Calculated properties

When CsPmCr2O8 (P-3m1) is calculated with r2SCAN shifted to the HSE06 gap, the long-wavelength index of refraction is 1.85, the high-frequency dielectric constant ε∞ is 3.43, the RI at 589 nm is 1.92, the long-wavelength Δn is 0.029, the birefringence (λ = 589 nm) is 0.025 and the Abbe no. is 17.